{"formula": "gaseous Rh(OAc)2⁻", "case": "singlet, anion of: bis(acetato)rhodium", "xc": "ωB97X-D3(BJ)", "zero-point energy [eV]": 2.794}
{"formula": "gaseous ReO2(NMe2)⁻", "case": "doublet, anion of: (dimethylamido)dioxorhenium", "xc": "ωB97X-D3(BJ)", "zero-point energy [eV]": 2.358}
{"formula": "gaseous AlCl2(OCH2CF3)⁺", "case": "doublet, cation of: dichloro(2,2,2-trifluoroethoxo)aluminium", "xc": "ωB97X-D3(BJ)", "zero-point energy [eV]": 1.335}
{"formula": "gaseous TeHI⁺", "case": "doublet, cation of: hydridoiodotellurium", "xc": "ωB97X-D3(BJ)", "zero-point energy [eV]": 0.193}
{"formula": "gaseous AsH(NMe2)", "case": "name: (dimethylamido)hydridoarsenic", "xc": "ωB97X-D3(BJ)", "zero-point energy [eV]": 2.447}
{"formula": "gaseous SnCl3(NSi2H6)⁺", "case": "doublet, cation of: trichloro(disilylamido)tin", "xc": "ωB97X-D3(BJ)", "remark": "the ion is at best metastable", "zero-point energy [eV]": 1.629}
{"formula": "gaseous Mo(CO)3(CNMe)⁻", "case": "doublet, anion of: tricarbonyl(methyl isocyanide)molybdenum", "xc": "ωB97X-D3(BJ)", "zero-point energy [eV]": 1.933}
{"formula": "gaseous Nb(SiH3)Cl4", "case": "name: tetrachloro(silyl)niobium", "xc": "ωB97X-D3(BJ)", "zero-point energy [eV]": 0.843}
{"formula": "gaseous AlCl3(SMe2)", "case": "name: trichloro(dimethyl sulfide)aluminium", "xc": "ωB97X-D3(BJ)", "zero-point energy [eV]": 2.277}
{"formula": "gaseous SnF(OH)⁺", "case": "doublet, cation of: fluoro(hydroxo)tin", "xc": "ωB97X-D3(BJ)", "zero-point energy [eV]": 0.391}
{"formula": "gaseous NI3⁻", "case": "doublet, anion of: nitrogen triiodide", "xc": "ωB97X-D3(BJ)", "zero-point energy [eV]": 0.073}
{"formula": "gaseous WOI2⁺", "case": "doublet, cation of: diiodooxotungsten", "xc": "ωB97X-D3(BJ)", "zero-point energy [eV]": 0.126}
{"formula": "gaseous RuCl(CO)⁺", "case": "triplet, cation of: carbonylchlororuthenium", "xc": "ωB97X-D3(BJ)", "zero-point energy [eV]": 0.258}
{"formula": "gaseous Ru(PF3)3⁺", "case": "doublet, cation of: tris(trifluorophosphine)ruthenium", "xc": "ωB97X-D3(BJ)", "zero-point energy [eV]": 0.914}
{"formula": "gaseous TeMe2", "case": "name: dimethyltellurium", "xc": "ωB97X-D3(BJ)", "zero-point energy [eV]": 2.009}
{"formula": "gaseous GaBr2I", "case": "name: dibromoiodogallium", "xc": "ωB97X-D3(BJ)", "zero-point energy [eV]": 0.073}
{"formula": "gaseous Mg(iPr-amd)⁺", "case": "singlet, cation of: (N,N'-diisopropylacetamidinato)magnesium", "xc": "ωB97X-D3(BJ)", "zero-point energy [eV]": 6.719}
{"formula": "gaseous Ru(cod)(CO)2⁺", "case": "doublet, cation of: dicarbonyl(1,5-cyclooctadiene)ruthenium", "xc": "ωB97X-D3(BJ)", "zero-point energy [eV]": 5.528}
{"formula": "gaseous FeO", "case": "name: iron monoxide", "xc": "ωB97X-D3(BJ)", "zero-point energy [eV]": 0.059, "harmonic wavenumber [cm-1]": 946}
{"formula": "gaseous VBr", "case": "name: vanadium monobromide", "xc": "ωB97X-D3(BJ)", "zero-point energy [eV]": 0.019, "harmonic wavenumber [cm-1]": 308}
{"formula": "gaseous Ag(CNMe)⁺", "case": "singlet, cation of: (methyl isocyanide)silver", "xc": "ωB97X-D3(BJ)", "zero-point energy [eV]": 1.292, "lowest harmonic wavenumber [cm-1]": 125, "highest harmonic wavenumber [cm-1]": 3199}
{"formula": "gaseous WOI2⁻", "case": "doublet, anion of: diiodooxotungsten", "xc": "ωB97X-D3(BJ)", "zero-point energy [eV]": 0.111}
{"formula": "gaseous Et2S2⁺", "case": "doublet, cation of: diethyl disulfide", "xc": "ωB97X-D3(BJ)", "zero-point energy [eV]": 3.707}
{"formula": "gaseous Ru(CO)(CNMe)⁻", "case": "doublet, anion of: carbonyl(methyl isocyanide)ruthenium", "xc": "ωB97X-D3(BJ)", "zero-point energy [eV]": 1.481}
{"formula": "gaseous PtCl(CO)⁺", "case": "singlet, cation of: carbonylchloroplatinum", "xc": "ωB97X-D3(BJ)", "zero-point energy [eV]": 0.260}
{"formula": "gaseous SiClI3", "case": "name: chlorotriiodosilane", "xc": "ωB97X-D3(BJ)", "zero-point energy [eV]": 0.140, "lowest harmonic wavenumber [cm-1]": 71, "highest harmonic wavenumber [cm-1]": 587}
{"formula": "gaseous IrH2F2", "case": "name: difluorodihydridoiridium", "xc": "ωB97X-D3(BJ)", "zero-point energy [eV]": 0.523, "lowest harmonic wavenumber [cm-1]": 137, "highest harmonic wavenumber [cm-1]": 2538}
{"formula": "gaseous Pd(CO)⁺", "case": "doublet, cation of: carbonylpalladium", "xc": "ωB97X-D3(BJ)", "zero-point energy [eV]": 0.201}
{"formula": "gaseous IrOBr2", "case": "name: dibromooxoiridium", "xc": "ωB97X-D3(BJ)", "zero-point energy [eV]": 0.127}
{"formula": "gaseous PGMEA", "case": "name: 1-methoxy-2-propyl acetate", "xc": "ωB97X-D3(BJ)", "zero-point energy [eV]": 4.913}
{"formula": "gaseous AsF⁻", "case": "doublet, anion of: arsenic monofluoride", "xc": "ωB97X-D3(BJ)", "zero-point energy [eV]": 0.034, "harmonic wavenumber [cm-1]": 542}
{"formula": "gaseous CoCl2(NCMe)⁻", "case": "triplet, in loosely held pieces, anion of: (acetonitrile)dichlorocobalt", "xc": "ωB97X-D3(BJ)", "zero-point energy [eV]": 1.314}